Computed values

r²SCAN+rVV10//rev-vdW-DF2 run on RhCl adsorbed on Rh(111) precovered with 15.9 Si per nm², 1.01 nm² cell (remark: the same calculation in rev-vdW-DF2 missed its lab check on clean surfaces; the slab's lower magnetic state isn't used) finished: formation energy, ΔE_form, using solid Rh, HCl gas and H2 gas as references = -1.68 eV, change in adsorption energy relative to the clean surface (positive = weaker binding) = -1.79 eV
HSE06 (relaxed in HSE06) run on interstitial molecular N2 in amorphous In-Ga-Zn-O with In:Ga:Zn of 1:1:2, cavity-adjacent site, molecular η¹-N2 when q = 0, terminal N not metal-coordinated, bound N at r(In–N) = 2.57 Å, EC − EF = 0, relative to N2(g) (remark: a learned potential made the glass; not checked against measurements; without dispersion; one site in one model) finished: defect formation energy, q = 0 = 1.24 eV
RPBE//rev-vdW-DF2 run on Al(CH3)I on Mo(111) (remark: the same calculation in rev-vdW-DF2 missed its lab check; some starts fell apart, so it may be short-lived) finished: formation energy referenced to solid Al and gas-phase CH4, HI and H2 = -2.37 eV
DD-PBE0 run on low-density amorphous InGaZnO4 (mass density 5.24 g/cm³) containing an Cl_i defect, site where it sits as a chloride ion in charge state -1, Cl bonded to Zn at 2.47 Å and In at 2.68 Å, EF at the CBM, relative to ½Cl2 (remark: a learned potential made the glass; not checked against measurements; one site in one model) finished: defect formation energy, q = -1 = -1.86 eV
rev-vdW-DF2 run on atomic O coadsorbed with 2.9 preadsorbed PF3 per nm² on Ir(111), simulation cell of 1.03 nm² in the surface plane (remark: this method missed its lab check on clean surfaces) finished: formation energy relative to H2O(g) and H2(g) = 0.52 eV, change in adsorption energy relative to the clean surface (positive = weaker binding) = 0.08 eV
rev-vdW-DF2 run on Al(CH3) adsorbed on the Cl-precovered (7.5 nm⁻²), Al/Ni-terminated NiAl(110) surface, simulation cell of 0.94 nm² in the surface plane (remark: this method missed its lab check on clean surfaces) finished: formation energy, ΔE_form, using solid Al, CH4 gas and H2 gas as references = -0.96 eV, change in adsorption energy relative to the clean surface (positive = weaker binding) = -0.65 eV
HSE06 hybrid DFT run on interstitial O in the near-interface region of the Al2O3/GaN(0001) system, 3.1 Å into the amorphous Al2O3 from interface 1, the Ga face, (0001), of GaN against Al2O3, bonded to 2 Al + 1 O at charge 0, bonded to 3 Al at charge -2, Fermi level at the VBM of GaN, against O2 molecules (remark: one site in one model; not checked against measurements) finished: formation energy (q = 0) = 0.91 eV, formation energy (q = -1) = 2.20 eV, formation energy (q = -2) = 2.99 eV
HSE06 hybrid DFT run on self-trapped holes (peroxide, charge state +2) in amorphous In-Zn-O (In:Zn = 5:1), on atoms at most a few Å from an O site at the VB maximum, starting bond distances to Zn/Zn/In = 1.87/1.88/2.07 Å, EC − EF = 0, ref. perfect film (remark: a learned potential made the glass; not checked against measurements, and a related check on crystals missed; one site in one model) finished: defect formation energy, q = +2 = 2.21 eV
optB88-vdW//rev-vdW-DF2 run on Al(C2H5)(acetylacetonate) adsorbed on Al/Sc-terminated Al3Sc(111), acac: acetylacetonate (remark: the same calculation in rev-vdW-DF2 missed its lab check) finished: formation energy referenced to solid Al and gas-phase CH4, H2O and H2 = 3.17 eV
optB88-vdW//rev-vdW-DF2 run on CH3CH2CH2 on W(110) (remark: the same calculation in rev-vdW-DF2 missed its lab check) finished: formation energy relative to CH4(g) and H2(g) = 0.99 eV
RPBE//rev-vdW-DF2 run on HCOO adsorbed on Ru(0001) precovered with 1.9 (EtCp) per nm², 1.59 nm² cell (remark: the same calculation in rev-vdW-DF2 missed its lab check on clean surfaces) finished: formation energy referenced to gas-phase H2O, CH4 and H2 = 1.70 eV
rev-vdW-DF2 run on CH2N adsorbed on the Si-terminated HfSi(210) surface (b < c < a) (remark: this method missed its lab check) finished: formation energy referenced to gas-phase CH4, NH3 and H2 = 0.55 eV